{"compound": "L10 PtPd", "space_group": "P4/mmm", "method": "PET-OMat-S (machine-learned potential)", "minimum optical phonon frequency ω_min at the Γ point (imaginary modes negative) [cm^-1]": 137.8}
{"compound": "ordered Sn0.25Si0.75", "space_group": "P-4m2, tetragonal", "method": "SevenNet-0 (machine-learned potential)", "minimum optical phonon frequency ω_min at the Γ point (imaginary modes negative) [cm^-1]": 125.2}
{"compound": "3C-CSi", "system": "ε_biax = -0.5% in the (111) plane", "method": "Tersoff (force field)", "minimum optical phonon frequency ω_min at the Γ point (imaginary modes negative) [cm^-1]": 993.6}
{"compound": "CdO4SnZn2", "space_group": "P4mm, tetragonal", "method": "MACE-MPA-0 (machine-learned potential)", "minimum optical phonon frequency ω_min at the Γ point (imaginary modes negative) [cm^-1]": -130.3}
{"compound": "CuPt-ordered Ga0.5Al0.5As", "system": "-2.25% [0001] uniaxial strain, lateral dimensions fixed", "method": "SevenNet-l3i5 (machine-learned potential)", "minimum optical phonon frequency ω_min at the Γ point (imaginary modes negative) [cm^-1]": 65.52}
{"compound": "rutile SnO2", "space_group": "P42/mnm", "system": "at 4.5 GPa", "method": "rigid-ion Morse (force field)", "minimum optical phonon frequency ω_min at the Γ point (imaginary modes negative) [cm^-1]": 159.0}
{"compound": "MgFeTe2", "space_group": "P-4m2", "method": "revPBE", "remark": "not the ground state", "minimum optical phonon frequency ω_min at the Γ point (imaginary modes negative) [cm^-1]": 57.44}
{"compound": "Cu2InGaO4", "space_group": "P-3m1", "method": "PBEsol", "minimum optical phonon frequency ω_min at the Γ point (imaginary modes negative) [cm^-1]": 43.30}
{"compound": "Pb3Se2Te", "space_group": "P-3m1, trigonal", "system": "ε_biax = +1.5% in the (0001) plane", "method": "MACE-MPA-0 (machine-learned potential)", "minimum optical phonon frequency ω_min at the Γ point (imaginary modes negative) [cm^-1]": 20.39}
{"compound": "O6Pb2TaY", "space_group": "P4/mmm, tetragonal", "system": "same cell size and shape as ScPb2TaO6", "method": "SevenNet-0 (machine-learned potential)", "minimum optical phonon frequency ω_min at the Γ point (imaginary modes negative) [cm^-1]": -235.6}
{"compound": "GeSi5", "space_group": "Imm2, orthorhombic", "system": "+3% uniaxial strain parallel to [001]", "method": "Tersoff (force field)", "minimum optical phonon frequency ω_min at the Γ point (imaginary modes negative) [cm^-1]": 170.1}
{"compound": "Br2Cd", "system": "two-dimensional structure", "method": "PET-MAD-S 1.6 (machine-learned potential)", "minimum optical phonon frequency ω_min at the Γ point (imaginary modes negative) [cm^-1]": 74.29}
{"compound": "anhydrite (CaSO4)", "space_group": "Cmcm", "system": "-0.5% biaxial strain in the (100) plane", "method": "PBEsol", "minimum optical phonon frequency ω_min at the Γ point (imaginary modes negative) [cm^-1]": 55.56, "average electronic part of the relative permittivity": 2.752, "directionally averaged long-wavelength refractive index": 1.659, "experiment": "unstrained CaSO4 (Cmcm): refractive index 1.576 (at 589 nm); unstrained CaSO4 (anhydrite, Cmcm): electronic permittivity 2.5 (polycrystal, at optical frequencies)"}
{"compound": "O4ScTa", "space_group": "C2/c, monoclinic", "system": "same cell size and shape as YTaO4", "method": "PBEsol", "minimum optical phonon frequency ω_min at the Γ point (imaginary modes negative) [cm^-1]": 69.88}
{"compound": "AlCuNb2", "space_group": "Pmmm, orthorhombic", "system": "ε_biax = +1% in the (001) plane", "method": "PBEsol", "minimum optical phonon frequency ω_min at the Γ point (imaginary modes negative) [cm^-1]": 105.5}
{"compound": "Al6NP5", "space_group": "C222, orthorhombic", "method": "SevenNet-0 (machine-learned potential)", "minimum optical phonon frequency ω_min at the Γ point (imaginary modes negative) [cm^-1]": 130.8}
{"compound": "PtSe2", "system": "two-dimensional structure, same cell size and shape as HfSe2", "method": "PBE", "minimum optical phonon frequency ω_min at the Γ point (imaginary modes negative) [cm^-1]": 169.1}
{"compound": "ordered In0.5Ga0.5Te", "space_group": "I4/mcm, tetragonal", "method": "r2SCAN", "minimum optical phonon frequency ω_min at the Γ point (imaginary modes negative) [cm^-1]": -49.38}
{"compound": "Hf2MoSi4Ta", "space_group": "Pmm2, orthorhombic", "method": "SevenNet-l3i5 (machine-learned potential)", "remark": "doubtful: it relaxed to a cell whose proportions differ from the given one's by over 8%", "minimum optical phonon frequency ω_min at the Γ point (imaginary modes negative) [cm^-1]": 56.37}
{"compound": "2H-GaP", "system": "(10-10) in-plane biaxial strain of +2%, no out-of-plane cell relaxation", "method": "GFN1-xTB (tight binding)", "minimum optical phonon frequency ω_min at the Γ point (imaginary modes negative) [cm^-1]": 74.31}
{"compound": "ordered Sn0.25Si0.75O2", "space_group": "C2, monoclinic", "method": "SevenNet-l3i5+D3(BJ) (machine-learned potential)", "minimum optical phonon frequency ω_min at the Γ point (imaginary modes negative) [cm^-1]": 75.96}
{"compound": "hcp Pd", "method": "GFN1-xTB (tight binding)", "minimum optical phonon frequency ω_min at the Γ point (imaginary modes negative) [cm^-1]": 59.41}
{"compound": "ordered Sc0.25Ga0.25Al0.5N", "space_group": "Pm, monoclinic", "system": "ε_biax = +4.5% in the (010) plane", "method": "PBEsol", "minimum optical phonon frequency ω_min at the Γ point (imaginary modes negative) [cm^-1]": 139.4, "average electronic part of the relative permittivity": 5.770, "directionally averaged long-wavelength refractive index": 2.402}
{"compound": "ordered MgTe0.5S0.5", "space_group": "P-4m2, tetragonal", "method": "BLYP", "minimum optical phonon frequency ω_min at the Γ point (imaginary modes negative) [cm^-1]": 97.66}
{"compound": "ordered AlP0.5As0.5", "space_group": "Pmn21, orthorhombic", "method": "GFN1-xTB (tight binding)", "minimum optical phonon frequency ω_min at the Γ point (imaginary modes negative) [cm^-1]": 55.30}
{"compound": "thortveitite-type As2Mg2O7", "system": "ε_biax = +3% in the (010) plane", "method": "r2SCAN", "minimum optical phonon frequency ω_min at the Γ point (imaginary modes negative) [cm^-1]": -68.15}
{"compound": "O4SiTi", "space_group": "F-43m, cubic", "method": "PBE", "minimum optical phonon frequency ω_min at the Γ point (imaginary modes negative) [cm^-1]": 25.41}
{"compound": "AuScTe2", "space_group": "R3m, rhombohedral", "method": "PBE", "minimum optical phonon frequency ω_min at the Γ point (imaginary modes negative) [cm^-1]": 17.86}
{"compound": "beta-AlNi", "system": "(111) in-plane biaxial strain of +1.6%, no out-of-plane cell relaxation", "method": "PBE", "minimum optical phonon frequency ω_min at the Γ point (imaginary modes negative) [cm^-1]": 270.2}
{"compound": "S2Sn", "space_group": "Fd-3m, cubic", "system": "-1% uniaxial strain parallel to [110]", "method": "PBEsol", "minimum optical phonon frequency ω_min at the Γ point (imaginary modes negative) [cm^-1]": 56.43}
{"compound": "GeN2Zn", "space_group": "R3m, rhombohedral", "system": "ε_biax = +1.6% in the (0001) plane", "method": "PBE", "minimum optical phonon frequency ω_min at the Γ point (imaginary modes negative) [cm^-1]": 120.3}
{"compound": "MgSe3Zn2", "space_group": "P3m1, trigonal", "method": "MACE-MPA-0 (machine-learned potential)", "minimum optical phonon frequency ω_min at the Γ point (imaginary modes negative) [cm^-1]": 45.84}